| Formula | System | Method | Remark | Result |
|---|---|---|---|---|
| a free-standing (001) film of 6 cation layers cut from polar orthorhombic (Pca21) ZrO2 | polar axis c, with 1 HF taken up on each face per 27 Å² cell, faces named by its polarization as cut | r2SCAN+rVV10 | not checked against measurements; the film left that phase as it relaxed, and what it became depends on the search; rough, as the bare film leaves this phase | energy change from the bare film (per HF taken up, negative if favorable) -2.746 eV |
| slab model of the orthorhombic Pca21 HfO2 (001) surface (free-standing, 6 cation layers) | polar axis c, with 1 × (F⁻ added on the positive face and H⁺ added on the negative face) per 26 Å² cell | PBEsol on r2SCAN+rVV10 geometries | not checked against measurements; rough, as the bare film leaves this phase | energy change from the bare film (per pair of charges put on the faces, taking up HF, negative if favorable) -0.941 eV |
| a free-standing (001) film of 6 cation layers cut from polar orthorhombic (Pca21) Hf0.5Zr0.5O2 | polar axis c, Hf and Zr in alternate planes, 1×2 cell, with 2 × (OH⁻ added on the positive face and H⁺ added on the negative face) per 53 Å² cell | r2SCAN on r2SCAN+rVV10 geometries | not checked against measurements; rough, as the bare film leaves this phase | energy change from the bare film (per pair of charges put on the faces, taking up H2O, negative if favorable) -1.342 eV |